Calculated properties

Task: estimate the PET-OMAD-S (machine-learned potential) result for TiRu3Al2 (P-3m1) (remark: without LO-TO splitting).
Answer: highest zone-center phonon 332 cm-1

Q: What does PET-OMAD-S (machine-learned potential) give for β′-AgCd (at 6 GPa) (remark: without LO-TO splitting)?
A: The highest zone-center phonon is 160 cm-1.

Q: What does PET-OMat-S (machine-learned potential) give for RuNiSi2 (P4/mmm) (remark: without LO-TO splitting)?
A: The highest zone-center phonon is 434 cm-1.

Task: estimate the DFT (LDA) result for ordered In0.25Ga0.75Sb (P-4m2) (remark: without LO-TO splitting).
Answer: highest zone-center phonon 222 cm-1